DFT results

Task: estimate the HSE12s result for Sn2CSi (space group P-6m2, #187).
Answer: calculated energy gap 0.00 eV